compound & space group & theory & remark & energy of formation [eV/atom] & measured \\
\hline
YSc$_4$AlN$_6$ & C2/m & SCAN & doubtful: it includes the strain energy of another functional's geometry & -1.95 & - \\
FeSe & P4/nmm & LDA & doubtful: it includes the strain energy of another functional's geometry & -0.21 & formation enthalpy = -0.358 eV/atom (298 K) \\